Simulation summary

| crystal | system | functional | remark | segregation energy from a substitutional site in bulk CuAl2 (negative if bound) [eV] |
|---|---|---|---|---|
| Ni substituting for Al at the Σ5 (310)[001] symmetric tilt grain boundary in θ-CuAl2 | substituting for Al 1.8 Å from the boundary plane, one solute atom per 0.91 nm² | r²SCAN | not checked against measurements | -0.48 |